According to GGA-PBEsol, Al3NbRh2 (P4/mmm) has a bulk modulus B0 of 186 GPa.
According to SevenNet-0 (machine-learned potential), Ba2AlTaO6 (P4/mmm) has a bulk modulus B0 of 149 GPa.
According to PET-MAD-S 1.6 (machine-learned potential), Al3CuGe2Zr3 (P-62m) has a bulk modulus B0 of 125 GPa.
At the MACE-MPA-0+D3(BJ) (machine-learned potential) level, Br8TiZr (P2) shows a bulk modulus B0 of 13 GPa.
According to GGA-PBEsol, Ga5InN7Sc (R3m) has a bulk modulus B0 of 169 GPa.
At the GGA-PBEsol level, Fe5Pb (P-3m1) shows a bulk modulus B0 of 154 GPa.
According to PET-OMAD-S (machine-learned potential), TaW3N4 (Amm2) has a bulk modulus B0 of 351 GPa.
At the GGA-PBEsol level, CsCl-type ruthenium monosilicide (Pm-3m) shows a bulk modulus B0 of 280 GPa.
At the GGA-PBEsol level, HNPb2 (P-3m1) shows a bulk modulus B0 of 52 GPa.
At the GGA-PBEsol level, AlPtTa (F-43m) shows a bulk modulus B0 of 190 GPa.
According to GGA-PBEsol, Ba3Hg2Cd2As4 (P-3m1) has a bulk modulus B0 of 46 GPa.
At the PET-OMat-S (machine-learned potential) level, BeZnSeTe (P3m1) shows a bulk modulus B0 of 55 GPa.
According to GAM, Ag3Y2 (I4/mmm) has a bulk modulus B0 of 58 GPa.
At the PET-OMAD-S (machine-learned potential) level, CuIrRhTi (Pmmm) shows a bulk modulus B0 of 223 GPa.
At the PET-OMat-S (machine-learned potential) level, Y3Fe2Hg (P4/mmm) (remark: not the ground state) shows a bulk modulus B0 of 51 GPa.
According to PET-OMAD-S (machine-learned potential), Al3Pt2 (P-3m1) has a bulk modulus B0 of 152 GPa.
According to GGA-PBEsol, ZrNbAl6 (Cmmm) has a bulk modulus B0 of 120 GPa.
At the GGA-PBEsol level, In2Lu3ScZn2 (I4mm) shows a bulk modulus B0 of 73 GPa.
According to GGA-PBEsol, Mg3TiPd4 (P4/mmm) has a bulk modulus B0 of 100 GPa.
According to HSE06, Al2CuGaLa (I4mm) has a bulk modulus B0 of 85 GPa.
According to GGA-PBEsol, RbNaZn2Bi2 (P-3m1) has a bulk modulus B0 of 24 GPa.
At the MACE-MPA-0 (machine-learned potential) level, AgIn3Ni2 (Cmmm) shows a bulk modulus B0 of 80 GPa.
At the PET-OMat-S (machine-learned potential) level, Cs5AuBr4 (I4/mmm) shows a bulk modulus B0 of 10 GPa.
According to MACE-MPA-0 (machine-learned potential), Au4Cd3GaMg4 (P-43m) has a bulk modulus B0 of 51 GPa.